Simulation summary

Q: What does DFT-r2SCAN give for Li₄Se₃S (P3m1)?
A: The calculated band gap is 0.63 eV.

Q: What does DFT-PBEsol give for Ti₂CrN (P-3m1) (keeping the Hf₂CrN lattice)?
A: The N(E) within ~0.4 eV of E_F is 0.940 states/eV per atom, the highest zone-center phonon frequency of the computed cell is 479.3 cm⁻¹ and the largest local magnetic moment (spin contribution) is 2.994 Bohr magnetons.